Computed values

4Hb-TaS$_2$
functional: r2SCAN meta-GGA
DOS within ~0.4 eV of E$_F$: 0.512 states/eV per atom

Mn-Fe-Pt compound MnFe$_8$Pt$_3$ (Cmmm)
functional: r2SCAN meta-GGA
remark: not the ground state
DOS within ~0.4 eV of E$_F$: 0.703 states/eV per atom
spin polarization ratio near the Fermi energy: -67.56 %
largest atomic spin magnetic moment: 3.765 μ_B

Ni-Zn-Al compound Ni$_3$ZnAl$_2$ (P4/mmm), lead on the aluminum site (Pb$_{\mathrm{Al}}$), 1-in-8 replacement
functional: HSE06 hybrid DFT
DOS within ~0.4 eV of E$_F$: 0.341 states/eV per atom

Nb-Au compound Nb$_3$Au$_2$ (I4/mmm), platinum on the gold site (Pt$_{\mathrm{Au}}$), 1-in-10 replacement
functional: DFT-LDA
DOS within ~0.4 eV of E$_F$: 0.703 states/eV per atom